At the RPBE-D3//r2SCAN+rVV10 level, XeF2 on Si(100)-(2×1) where every dimer carries one OH on one atom and one H on the other, the OH always on the same side of the row (molecular adsorbate, areal density 0.85 nm⁻²) (remark: not checked against measurements; at best metastable, as a reacted form is lower in r2SCAN+rVV10) shows an adsorption energy (negative if bound) of -0.35 eV.